{"formula": "SnCuCa", "sg": "#44", "case": "r2SCAN structure, axes a < c < b", "xc": "r2SCAN with spin–orbit coupling", "G/A (ballistic) across (111) [×10¹⁵ S/m²]": 0.346}
{"formula": "RuTiP", "sg": "#189", "xc": "RPBE", "remark": "not checked against measurements; the lattice has imaginary phonons at 295 K in one or more functionals", "G/A (ballistic) across (0001) [×10¹⁵ S/m²]": 0.778, "G/A (ballistic) across (10-10) [×10¹⁵ S/m²]": 0.315, "G/A (ballistic) across (11-20) [×10¹⁵ S/m²]": 0.316, "G/A (ballistic) across (10-11) [×10¹⁵ S/m²]": 0.678, "⟨G/A⟩ in the ballistic limit, averaged over all plane normals [×10¹⁵ S/m²]": 0.511}
{"formula": "MoCo2B4", "sg": "Immm", "xc": "DFT-r2SCAN", "remark": "not checked against measurements", "G/A (ballistic) across (111) [×10¹⁵ S/m²]": 0.572, "⟨G/A⟩ in the ballistic limit, averaged over all plane normals [×10¹⁵ S/m²]": 0.513}
{"formula": "CoYSi2", "sg": "#63", "xc": "DFT-r2SCAN", "remark": "not checked against measurements", "G/A (ballistic) across (001) [×10¹⁵ S/m²]": 0.752, "G/A (ballistic) across (100) [×10¹⁵ S/m²]": 0.622, "G/A (ballistic) across (010) [×10¹⁵ S/m²]": 0.319, "G/A (ballistic) across (110) [×10¹⁵ S/m²]": 0.611, "G/A (ballistic) across (101) [×10¹⁵ S/m²]": 0.697, "G/A (ballistic) across (011) [×10¹⁵ S/m²]": 0.737}